DFT results

According to r2SCAN on HSE06 geometries, a Cd interstitial defect in diamond cubic silicon (space group Fd-3m) (charge +1, spin 1/2, about Td symmetry, nucleus: Si with 4 Si at 2.34 to 2.47 Å and 1 Cd at 2.54 Å, 2.54 Å from the atom with the most spin, mean of 4 alike) (remark: this charge is never the stable one; probably depends on the cell's size; the isotropic part lacks core polarization) has a ²⁹Si Fermi contact term of -53.3 MHz and a ²⁹Si anisotropic HFCC A_aniso (A∥ = A_iso + 2A_aniso) of 1.05 MHz.